Calculated properties

O₃VZn (space group C2/c) | DFT-HSE06 | calculated band gap 1.88 eV
Fr₂INa (space group P4/mmm) | DFT-HSE06 | calculated band gap 0.00 eV
Ca2LaScSe4 (space group P2/m) | DFT-HSE06 | calculated band gap 0.00 eV
F₆NaNp (space group Fm3̄m) | DFT-HSE06 | calculated band gap 3.50 eV